VIr2Rh (P4/mmm) was studied in hybrid DFT (HSE06), where its density of states N(E) averaged over approximately EF ± 0.2 eV equals 0.338 states/eV per atom, its mean Fermi velocity ⟨vF⟩ equals 6.665 10⁵ m/s, its isotropic shear modulus μ (Hill approximation) equals 234.0 GPa, its polycrystalline Young's modulus (Hill) equals 572.5 GPa, its elastic stiffness c11 equals 588.6 GPa and its elastic stiffness c12 equals 214.2 GPa. Within hybrid DFT (HSE06), Ca4AuCu (I422, #97) is found to have a density of states N(E) averaged over approximately EF ± 0.2 eV of 0.587 states/eV per atom. Zr3Se4Te2 (P-3m1) was studied in rev-vdW-DF2, where its density of states N(E) averaged over approximately EF ± 0.2 eV equals 0.206 states/eV per atom. Sc2AlGa (Fm-3m) was studied in MS0, where its density of states N(E) averaged over approximately EF ± 0.2 eV equals 0.401 states/eV per atom and its mean Fermi velocity ⟨vF⟩ equals 3.525 10⁵ m/s. PdFe8 (I4/mmm) was studied in optB88-vdW, where its density of states N(E) averaged over approximately EF ± 0.2 eV equals 0.845 states/eV per atom, its degree of spin polarisation around EF equals -14.49 % and its largest on-site spin moment equals 2.592 Bohr magnetons. MgLa2YN (P4/mmm, #123) was studied in hybrid DFT (HSE06), where its density of states N(E) averaged over approximately EF ± 0.2 eV equals 0.929 states/eV per atom, its isotropic shear modulus μ (Hill approximation) equals 26.97 GPa, its polycrystalline Young's modulus (Hill) equals 67.89 GPa, its elastic stiffness c11 equals 110.8 GPa, its elastic stiffness c12 equals 37.95 GPa and its elastic stiffness c13 equals 36.21 GPa. Within DFT (PBEsol), La2SbTe (R3m, #160) is found to have a density of states N(E) averaged over approximately EF ± 0.2 eV of 0.712 states/eV per atom, a mean Fermi velocity ⟨vF⟩ of 3.056 10⁵ m/s, an isotropic shear modulus μ (Hill approximation) of 26.98 GPa, a polycrystalline Young's modulus (Hill) of 69.88 GPa, an elastic stiffness c11 of 78.70 GPa and an elastic stiffness c12 of 37.80 GPa. VCu (P4/nmm, #129) (at 16 gigapascals) was studied in hybrid DFT (HSE06), where its density of states N(E) averaged over approximately EF ± 0.2 eV equals 0.621 states/eV per atom and its mean Fermi velocity ⟨vF⟩ equals 3.908 10⁵ m/s. Within DFT (PBEsol), beta-TiCu3 (uniaxial strain ε = -2% along [010]) is found to have a density of states N(E) averaged over approximately EF ± 0.2 eV of 0.660 states/eV per atom, an energy relative to the unstrained structure of 2.304 meV/atom and a longitudinal stress in uniaxial tension (+) or compression (−) of -3.089 GPa. Within DFT (r2SCAN), TiTa4Mo (C2/m, #12) is found to have a density of states N(E) averaged over approximately EF ± 0.2 eV of 1.226 states/eV per atom. TiAl3-type Pd3In was studied in hybrid DFT (HSE06), where its density of states N(E) averaged over approximately EF ± 0.2 eV equals 0.279 states/eV per atom and its mean Fermi velocity ⟨vF⟩ equals 9.252 10⁵ m/s. TiNb2C2 (Immm) was studied in MS1, where its density of states N(E) averaged over approximately EF ± 0.2 eV equals 0.445 states/eV per atom. Mn2B2Si (Cmmm) (-1.6% biaxial strain in the (001) plane) was studied in SCAN+rVV10, where its density of states N(E) averaged over approximately EF ± 0.2 eV equals 0.300 states/eV per atom, its energy relative to the unstrained structure equals 10.62 meV/atom and its average in-plane stress (tensile positive) equals -11.79 GPa. Within DFT (r2SCAN), ZrIrCuIn (F-43m, #216) is found to have a density of states N(E) averaged over approximately EF ± 0.2 eV of 0.669 states/eV per atom and a mean Fermi velocity ⟨vF⟩ of 3.959 10⁵ m/s. Within rVV10, CdHgSe2 (R3m, #160) is found to have a density of states N(E) averaged over approximately EF ± 0.2 eV of 0.252 states/eV per atom and a mean Fermi velocity ⟨vF⟩ of 1.998 10⁵ m/s. Nb4N5 (I4/m, #87) (+1.6% (001) biaxial strain) was studied in hybrid DFT (HSE06), where its density of states N(E) averaged over approximately EF ± 0.2 eV equals 0.175 states/eV per atom, its energy relative to the unstrained structure equals 10.43 meV/atom and its average in-plane stress (tensile positive) equals 9.006 GPa. Within DFT (PBEsol), HfCrPt4 (Pmmm, #47) (same cell size and shape as HfMoPt4) is found to have a density of states N(E) averaged over approximately EF ± 0.2 eV of 0.750 states/eV per atom, a degree of spin polarisation around EF of 25.30 % and a largest on-site spin moment of 2.159 Bohr magnetons. CoPdGe4 (R-3m, #166) (-1% (0001) biaxial strain) was studied in DFT (r2SCAN), where its density of states N(E) averaged over approximately EF ± 0.2 eV equals 0.327 states/eV per atom, its energy relative to the unstrained structure equals 0.491 meV/atom and its average in-plane stress (tensile positive) equals -0.017 GPa. Within r2SCAN+rVV10, SrPb4 (I4/mmm, #139) is found to have a density of states N(E) averaged over approximately EF ± 0.2 eV of 0.345 states/eV per atom. Within rev-vdW-DF2, YAu2 (I4/mmm, #139) is found to have a density of states N(E) averaged over approximately EF ± 0.2 eV of 0.361 states/eV per atom and a mean Fermi velocity ⟨vF⟩ of 6.608 10⁵ m/s. Within DFT (PBEsol), Ba2Zn2GeSn (P-6m2) is found to have a density of states N(E) averaged over approximately EF ± 0.2 eV of 0.302 states/eV per atom, an isotropic shear modulus μ (Hill approximation) of 27.74 GPa, a polycrystalline Young's modulus (Hill) of 68.44 GPa, an elastic stiffness c11 of 89.73 GPa, an elastic stiffness c12 of 27.35 GPa and an elastic stiffness c13 of 24.70 GPa. ScNiGe (P63mc, #186) was studied in SG4, where its density of states N(E) averaged over approximately EF ± 0.2 eV equals 0.609 states/eV per atom. Within hybrid DFT (HSE06), WMo2Ru5 (Fmm2, #42) is found to have a density of states N(E) averaged over approximately EF ± 0.2 eV of 0.495 states/eV per atom. Within DFT (r2SCAN), Ta5Cr (P-3m1, #164) is found to have a density of states N(E) averaged over approximately EF ± 0.2 eV of 1.107 states/eV per atom.